| Crystal | Symmetry | Theory | Remark | Formation energy referenced to the P4mm phases of Pb4SSeTe2 and Sn4SSeTe2 [meV/atom] |
|---|---|---|---|---|
| SnPb7S2Se2Te4 | I4mm, no. 107 | HSE06 | doubtful: it includes the strain energy of another functional's geometry | 0.495 |